Calculated properties

formula  case  functional  remark  result
oxidative addition Mo(CH2CHCHCH2)2(g) + CH4(g) → MoH(CH2CHCHCH2)2(CH3)(g)  -  r²SCAN-D4//ωB97X-D3(BJ)  the same calculation in ωB97M-V missed its lab check on activation energies  activation enthalpy at 298 K relative to the separated reactants on the triplet surface 95.0 kJ mol⁻¹
gas-phase formation of Al(CH3)(NH2)2 and CH4 from Al(CH3)2(NH2) and NH3 by protonolysis  -  PBE0-D3(BJ)//ωB97X-D3(BJ)  the same calculation in ωB97M-V missed its lab check on activation energies  singlet TS enthalpy relative to isolated reactants (T = 298 K) 24.9 kJ mol⁻¹
gas-phase abstraction Ti(CH3CH(CH3)O)4 + H → Ti(CH3CH(CH2)O)(CH3CH(CH3)O)3 + H2  -  r²SCAN-D4//ωB97X-D3(BJ)  the same calculation in ωB97M-V missed its lab check on activation energies  H(TS) − H(separated reactants) at 298 K on the doublet (S = 1/2) surface 9.6 kJ mol⁻¹
gas-phase formation of AlClI2 and CH4 from Al(CH3)ClI and HI by protonolysis  -  PW6B95-D3(BJ)//ωB97X-D3(BJ)  the same calculation in ωB97M-V missed its lab check on activation energies  singlet TS enthalpy relative to isolated reactants (T = 298 K) 15.9 kJ mol⁻¹
the gas-phase protolysis SiF4 + PH3 → PH2SiF3 + HF  -  r²SCAN-D4//ωB97X-D3(BJ)  the same calculation in ωB97M-V missed its lab check on activation energies  singlet TS enthalpy relative to isolated reactants (T = 298 K) 215.0 kJ mol⁻¹
SiBr4 + SiH2Cl2 → SiHCl2SiBr3 + HBr (silylation, gas phase)  -  PBE0-D3(BJ)//ωB97X-D3(BJ)  not checked against measurements  singlet TS enthalpy relative to isolated reactants (T = 298 K) 231.7 kJ mol⁻¹
gas-phase formation of AlH(NH2)2 and CH4 from AlH(CH3)(NH2) and NH3 by protonolysis  -  ωB97M-V//ωB97X-D3(BJ)  this method missed its lab check on activation energies  singlet TS enthalpy relative to isolated reactants (T = 298 K) 39.2 kJ mol⁻¹
gas-phase oxidative addition of CH3CH2I to the acetylacetonate complex Ir(C2H4)(acac), yielding the iodine-bearing product Ir(C2H4)(C2H5)(acac)I  acac: acetylacetonate  PBE0-D3(BJ)//ωB97X-D3(BJ)  the same calculation in ωB97M-V missed its lab check on activation energies; backside and radical paths weren't searched  singlet TS enthalpy relative to isolated reactants (T = 298 K) -54.4 kJ mol⁻¹